* gas-phase dissociation Te(OH)(OtBu)⁺ → Te(OH)⁺ + OtBu: ωB97M-V//ωB97X-D3(BJ) (remark: not checked against measurements) energy of dissociation at 0 K 3.21 eV
* TiSi₂O₆ in non-crystalline form, reaction Si-O + H2O → Si-OH + H-O of one molecule with one Si-O bond, one scissile bond (1.66 Å, chosen for a low TS), attacked Si center bound to 4 O, leaving-group O to 1 Si and 1 Ti at 142° to the scissile bond: PBE0-D3(BJ) on r2SCAN+rVV10 geometries (remark: the same calculation in r2SCAN+rVV10 missed its lab check on reaction energies; a learned potential made the glass; other bonds change too; the search is unsure in glasses with a metal; counted from a lower form of the glass) ΔE_r with respect to the isolated gas molecule and the empty glass host (exothermic if < 0) -0.59 eV
* amorphous oxide with a metal composition of In:Ga:Zn = 1:4:1, O atom (neighbours Ga at 1.82 Å (which has 4 O), In at 2.17 Å (6 O), Ga at 2.24 Å (5 O); 3.92 Å from the defect) at an O vacancy (charge +2; the missing O was bonded to 2 Ga and 1 Zn; nearest metals Ga at 2.2 Å, Zn at 2.5 Å, Ga at 2.9 Å, Ga at 3.0 Å and Ga at 3.2 Å), spectrum broadened by 1 eV, photon energies calibrated using the experimental ZnO peak: r2SCAN with a full core hole (remark: such values missed their lab check; a learned potential made the glass; includes a lasting rearrangement of the glass) O K-edge onset energy (σ = 0.25 Mb) 531.48 eV, normalized first moment of the O K-edge XAS spectrum over 528–548 eV 538.31 eV, O K-edge XANES peak energy (peak 1 of 4) 532.5 eV, absorption peak position E_peak at the O K edge (peak 2 of 4) 534.7 eV, photon energy at the 3rd of 4 O K-edge absorption maxima 538.3 eV, energy of the 4th of 4 peaks in the oxygen K-edge X-ray absorption spectrum 543.5 eV
* diamond cubic Si (Fd-3m), B on Si's site next to interstitial Fe, net spin 4 μB at charge +1 and 3 μB at charge 0: r²SCAN (remark: one charge would lose its carrier to a band; this method missed its lab check) charge-state transition level (+/0) referenced to the VBM -0.13 eV, charge-state transition level (+/0) under the CBM 0.90 eV
* decomposition of surface-bound CH₃OH to surface-bound CH₃O and H on Ru(0001) with 2.0 coadsorbed CH₂CHCHCH₂ per nm², A = 1.02 nm²: rev-vdW-DF2 O-H bond length in the transition state (breaking bond) 1.41 Å, transition-state imaginary-mode wavenumber with immobile slab atoms, sign dropped 1114 cm-1, Bader charge on the adsorbate in the transition state (net) -0.41 e, ZPE difference between transition state and initial state -0.22 eV
* gaseous Ir(iPr-amd)(C2H4), name: (N,N'-diisopropylacetamidinato)(ethylene)iridium: ωB97X-D3(BJ) stockholder (Hirshfeld) charge on Ir 0.12 e, net Hirshfeld charge of the N,N'-di(isopropyl)acetamidinato ligand 0.03 e, Hirshfeld charge on the C2H4 ligand -0.15 e
* vacancy-mediated diffusion of substitutional Ge paired with a vacancy on the Ru sublattice along the Σ3 (112)[11̄0] symmetric tilt boundary of CsCl-type RuAl: GGA-PBEsol (remark: not checked against measurements; the defect's lowest form includes an antisite, and might come apart) segregation energy referenced to the identical defect in bulk RuAl (negative values favor segregation) -1.08 eV
* amorphous In-Ga-Zn oxide (In:Ga:Zn = 1:3:2), Zn atom (with a share of the trapped electrons; neighbours O at 1.98, 2.02 and 2.10 Å; nearest metal Ga at 2.47 Å; 1.61 Å from the defect) at an O vacancy with one H 3.9 Å away (charge -1; as H on metal; the missing O was bonded to 1 Ga and 3 Zn; the metals nearest to the vacant site are Ga at 1.6 Å, Zn at 1.6 Å, Ga at 2.0 Å, Ga at 3.2 Å and Ga at 3.3 Å): r²SCAN (remark: not checked against measurements; a learned potential made the glass; it may ionize in a larger cell; metals trap two of the electrons, and in HSE06 such forms are almost never as stable as charge +1; without the cell's charged background, about 0.2 eV higher per unit of positive charge; with the core hole its sign may differ) initial-state contribution to the Zn 1s binding energy shift from the average over Zn atoms in the defect-free film 0.20 eV, initial-state ΔBE(Zn 1s) vs. the same atom without the defect 0.72 eV
* a single Ni adatom on Cu(111) under 3% of biaxial compression: GGA-PBEsol (remark: not checked against measurements; functionals disagree on its spin) lowest hopping diffusion barrier 0.033 eV
* anosovite-type Ta₃N₅, interstitial gold (Auᵢ): r²SCAN Au–N nearest-neighbour bond length for charge +3 2.10 Å, Au–N nearest-neighbour bond length for charge +1 2.11 Å
* e⁻ + SnF(bis(trimethylsilyl)amide) → SnF + rearranged bis(trimethylsilyl)amide⁺ + 2 e⁻ in the gas phase, hmds: bis(trimethylsilyl)amido: B2GP-PLYP-D3(BJ)//ωB97X-D3(BJ) (remark: not checked against measurements) thermochemical threshold E_th(0 K) 9.30 eV
* the reaction Si2Cl6* → SiCl2SiCl3* + Cl* on Si-terminated CoSi2(111) precovered with 3.6 CO per nm², 1.12 nm² cell: r2SCAN+rVV10//rev-vdW-DF2 (remark: the same calculation in rev-vdW-DF2 missed its lab check on clean surfaces' barriers) transition-state energy relative to the adsorbed reactant 1.42 eV, saddle-point energy with respect to the gaseous reactant 0.78 eV, ΔE_TS relative to the clean surface (gas-phase reference for both) 0.46 eV
* solution-phase Si-Si bond oxidation of SiH(SiH₃)₂-SiH₃ (Si cluster model, oxidizer: H₂O₂, solvent: water), explicit solvation by 4 extra waters, 1 molar etchant, oxidation in more than one elementary step: r2SCAN-D4/SMD//B3LYP-D4 (remark: this method missed its lab check) largest free energy barrier at 25 °C measured from the reactants or any preceding minimum 91.4 kJ/mol, log10 of the reaction rate per bond in 1/s from the Eyring equation at 25 °C with 1 M etchant -3.2
* a-In-Zn-O (cation ratio In:Zn = 1:5), Zn atom (bonded to 3 O; 3.75 Å from the defect) at an O vacancy (charge +2; the missing O was bonded to 4 Zn; nearest metals Zn at 2.1 Å, Zn at 2.4 Å, Zn at 2.5 Å, Zn at 3.1 Å and Zn at 3.2 Å): HSE06 on r2SCAN geometries (remark: such values missed their lab check; a learned potential made the glass; includes a lasting rearrangement of the glass) ⁶⁷Zn NQCC (C_Q) 52.4 MHz
* V_N defect in the interface region of a-Al₂O₃ on a-Si₃N₄, 1.2 Å into the amorphous Si₃N₄ from interface 2, site bonded to 3 Si, E_F at the VBM of amorphous Si₃N₄, vs. N₂ molecules: HSE06 (remark: one site in one model; not checked against measurements) formation energy for a defect charge of -1 6.94 eV
* NiSi2 (Fm-3m), H trapped at a vacancy of Si, H next to 1 Ni and 1 Si: r²SCAN shortest hydrogen-nickel distance 1.57 Å, shortest hydrogen-silicon distance 1.69 Å, off-center displacement of H from the vacancy at the nearest ideal Si site 1.10 Å